Calculated properties

Calculations on a fluorine–oxygen defect pair (F<sub>i</sub>–O<sub>F</sub>) in fluorite calcium difluoride (charge 0, C3v symmetry) with PBEsol at r²SCAN's lattice (remark: the ground state's spin is unsure; the defect has a further local mode, which wasn't calculated) yield a length of the defect's O-F bond of 1.472 Å.